We ran HSE06 on CaCr2La2O12Ti2 (C2) and found that its calculated energy band gap is 1.75 eV.
When As2F12MnO4S2 (Fdd2) is calculated with HSE06, the calculated energy band gap is 4.29 eV.